## Cu3CsS3 (P-62m)
r2SCAN+rVV10 results
average volume per atom: 31.1 A^3/atom

## TiNbS6 (Pm)
r²SCAN results
fraction of incident solar radiation absorbed by a flat surface: 64 %
localized surface plasmon resonance quality factor −ε_1/ε_2 at 633 nm: 0.00
633 nm reflectivity: 25 %
daylight transmittance at a film thickness of 10 nm: 61 %